Calculated properties

Within DFT-r2SCAN, Sc2Ti2N3 (I4/mmm) is found to have a magnetic moment of 0.00 μB/atom.
Within DFT-r2SCAN, InNSc2 (No. 194) is found to have a magnetic moment of 0.00 μB/atom.
Within DFT-r2SCAN, HfFe6Ge6-type GdGe6Mn6 is found to have a magnetic moment of 0.45 μB/atom.
Within r²SCAN+rVV10, As4Cd5Rb2 (No. 63) is found to have a magnetic moment of 0.00 μB/atom.
Within DFT-r2SCAN, AlHfPt (No. 189) is found to have a magnetic moment of 0.00 μB/atom.
InN2Sc (No. 33) was studied in DFT-r2SCAN, where its magnetic moment equals 0.00 μB/atom.
Within r²SCAN+rVV10, CuGaMgTe3 (No. 8) is found to have a magnetic moment of 0.00 μB/atom.
Within r²SCAN+rVV10, sodium tetrachloroindate (NaInCl4) (No. 13) is found to have a magnetic moment of 0.00 μB/atom.
Within r²SCAN+U, MgNaO4V (No. 62) is found to have a magnetic moment of 0.00 μB/atom.
GaNa3S3 (No. 14) was studied in DFT-r2SCAN, where its magnetic moment equals 0.00 μB/atom.
LiCa4In3 (Im-3m) was studied in DFT-r2SCAN, where its magnetic moment equals 0.00 μB/atom.
HoRh2P2 (P4/nmm) was studied in DFT-r2SCAN (remark: 4f moments left out), where its magnetic moment equals 0.00 μB/atom.
Within HSEsol, AgRb2S4Ta (No. 70) is found to have a magnetic moment of 0.00 μB/atom.
Within DFT-r2SCAN, HgNa2Se4Sn (No. 82) is found to have a magnetic moment of 0.00 μB/atom.
B6Er2Ni3 (No. 65) was studied in DFT-r2SCAN (remark: 4f moments left out), where its magnetic moment equals 0.05 μB/atom.
B1 lithium hydride was studied in DFT-r2SCAN, where its magnetic moment equals 0.00 μB/atom.
AlAsCdSe (No. 160) was studied in r²SCAN+rVV10, where its magnetic moment equals 0.00 μB/atom.
As2Ni7Sb (No. 185) was studied in r²SCAN+rVV10, where its magnetic moment equals 0.00 μB/atom.
Within DFT-r2SCAN, AlCuHg2Te4 (No. 82) is found to have a magnetic moment of 0.00 μB/atom.
Mg2SbN (P63/mmc) was studied in r²SCAN+rVV10, where its magnetic moment equals 0.00 μB/atom.
Within DFT-r2SCAN, AgSb2Y (No. 129) is found to have a magnetic moment of 0.00 μB/atom.
AsPt (No. 194) was studied in DFT-r2SCAN, where its magnetic moment equals 0.00 μB/atom.
LaMnNbO6Sr (No. 4) was studied in DFT-r2SCAN, where its magnetic moment equals 0.00 μB/atom.
OPdY3 (No. 62) was studied in DFT-r2SCAN, where its magnetic moment equals 0.00 μB/atom.